Simulation summary

Compound & Symmetry & Case & Theory & Result \\
\hline
Ba$_3$As$_2$S$_8$ & P$\bar{3}$m1 & - & rSCAN & mean electron effective mass 0.41 electron masses \\
Zn$_3$TiZr$_2$ & - & thin film exposing the (101) face, around 12 Å thick, {310} surface in the parent cubic setting, substitutional Mg on the outermost Zn sites & DFT (PBEsol) & mean distance to the nearest neighbour 2.774 Å; height between the outermost atoms 12.28 Å; distance from a replaced site to the nearest atom of the rest of the film 2.956 Å \\